DFT results

β-silicon nitride (space group P63/m), phosphorus substitutional on silicon (PSi), charge +1, no free-carrier scattering, 1e20 defects/cm³ by PBEsol (partly with r2SCAN force constants) + T-matrix and Boltzmann transport (remark: the same calculation in r2SCAN missed its lab check on dopants that give free carriers; the defect's scattering is probably a little low; this method makes the pure crystal's conductivity far too high) -> average phonon-defect scattering rate at 2 THz due to force-constant changes only 0.049 ns⁻¹, average phonon-defect scattering rate at 3 THz due to force-constant changes only 0.47 ns⁻¹, average phonon-defect scattering rate at 4 THz due to force-constant changes only 0.76 ns⁻¹, average phonon-defect scattering rate at 6 THz due to force-constant changes only 4.8 ns⁻¹, average phonon-defect scattering rate at 8 THz due to force-constant changes only 16 ns⁻¹, average phonon-defect scattering rate at 12 THz due to force-constant changes only 26 ns⁻¹
isolated Mo⁰–Pt⁰ atom pair, lowest electronic state found, relative to the separate atoms by scalar-relativistic CCSD(T) (remark: not checked against measurements) -> interaction potential at an internuclear distance of 0.4 Å 7508.5 eV, interaction potential at an internuclear distance of 0.45 Å 5228.5 eV, interaction potential at an internuclear distance of 0.5 Å 3704.2 eV, interaction potential at an internuclear distance of 0.6 Å 2005.6 eV, interaction potential at an internuclear distance of 0.7 Å 1159.7 eV, interaction potential at an internuclear distance of 0.8 Å 682.4 eV